hexagonal Y2PdSi3 (No. 191) by PBE → net moment 0.00 μB/atom
tetragonal KLuF4 (No. 123) by r²SCAN → net moment 0.00 μB/atom
BaSiB2Te6 (P1) by HSEsol → net moment 0.00 μB/atom
cubic Li2ZrPt (No. 216) by PBE → net moment 0.00 μB/atom
hexagonal Ti3Fe3Si2B (No. 189) by r²SCAN → net moment 0.00 μB/atom
rhombohedral Ba2AuN (No. 166) by r2SCAN+rVV10 → net moment 0.00 μB/atom
NpTiO5 (P2221) by r2SCAN+rVV10 → net moment 0.00 μB/atom
tetragonal BaCdCo2O5 (No. 123) by r2SCAN+U+rVV10 → net moment 0.00 μB/atom
Ga2SO2F4(SO4)2 (P1) by r2SCAN+rVV10 → net moment 0.00 μB/atom
orthorhombic Ba2EuO3 (No. 63) by r2SCAN+rVV10 (remark: the magnetic order is undecided) → net moment 1.17 μB/atom
hexagonal KAgTe (No. 187) by HSEsol → net moment 0.00 μB/atom
PbSnF8 (C2/m) by r²SCAN → net moment 0.00 μB/atom
monoclinic LaBiO2Cl2 (No. 11) by r2SCANh → net moment 0.00 μB/atom
orthorhombic Cs2PtP2 (No. 63) by PBE → net moment 0.00 μB/atom
monoclinic Ba2Pt8Ag2Zn7 (No. 12) by r²SCAN → net moment 0.00 μB/atom
tetragonal MgPd2Ag (No. 139) by r²SCAN → net moment 0.00 μB/atom